Co2MnTi (P4/mmm) by r2SCAN → local magnetic moment on Ti -0.63 μ_B, local magnetic moment on Mn 3.37 μ_B, local magnetic moment on Co 1.37 μ_B
NbV6Mo3 (P21/m) by r2SCAN → local magnetic moment on Nb -0.07 μ_B
Pt2Co2O7 (Fd-3m) by r2SCAN+U → local magnetic moment on Co 2.43 μ_B, local magnetic moment on Pt -0.14 μ_B
InCoNaF6 (P-31c) by r2SCAN+U → local magnetic moment on Co 2.65 μ_B
Mn2Am3Sb3O14 (R-3m) by r2SCAN+U → local magnetic moment on Am 5.45 μ_B
Ni5Mn2Ge (Pbam) by r2SCAN → local magnetic moment on Mn 3.63 μ_B, local magnetic moment on Ge -0.05 μ_B
Pu3MgK4O12 (Im-3m) by r2SCAN → local magnetic moment on Pu 2.00 μ_B
Mn2CoS4 (Fd-3m) by r2SCAN → local magnetic moment on Co -2.17 μ_B, local magnetic moment on Mn 3.71 μ_B, local magnetic moment on S -0.12 μ_B
PtFeMo3N (P213) by r2SCAN → local magnetic moment on Mo -0.06 μ_B, local magnetic moment on Fe 2.95 μ_B, local magnetic moment on Pt 0.09 μ_B
FeYbO4 (I41/amd) by r2SCAN+U → local magnetic moment on Yb -0.94 μ_B, local magnetic moment on Fe 2.42 μ_B
IrSrBa4 (C2/c) by r2SCAN → local magnetic moment on Ir 0.03 μ_B
CoTa2As (P21/m) by r2SCAN → local magnetic moment on Co 0.66 μ_B
K2NpPuS4 (P2/m) by r2SCAN+rVV10 → local magnetic moment on Np 3.63 μ_B, local magnetic moment on Pu 4.77 μ_B
U2CeRb3S6 (C2/m) by r2SCAN+rVV10 → local magnetic moment on Ce 1.08 μ_B, local magnetic moment on U 2.55 μ_B
Mn3CoO8 (P63mc) by r2SCAN+U → local magnetic moment on Co -0.89 μ_B, local magnetic moment on Mn 2.61 μ_B
Ca3AgC4O12 (C2) by r2SCAN → local magnetic moment on Ag 0.27 μ_B
Ni8Mg3La (R3m) by r2SCAN → local magnetic moment on La -0.05 μ_B
Ru5CoNb6 (C2/m) by r2SCAN → local magnetic moment on Co 1.61 μ_B
BiEuRb (P4/nmm) by r2SCAN+rVV10 → local magnetic moment on Eu 6.93 μ_B, local magnetic moment on Bi -0.07 μ_B
C12H14CoN4O6S2 (P21/c) by r2SCAN+rVV10 → local magnetic moment on Co 2.57 μ_B
Np2MnNa3Se6 (C2/m) by r2SCAN+rVV10 → local magnetic moment on Mn 4.48 μ_B
CoCr3Ta2 (R-3m) by r2SCAN → local magnetic moment on Cr 0.59 μ_B, local magnetic moment on Co 1.62 μ_B
Ga2La5Te (I4/mcm) by r2SCAN → local magnetic moment on Ga -0.04 μ_B
CoFr2F6 (Fm-3m) by r2SCAN+U → local magnetic moment on Co 0.91 μ_B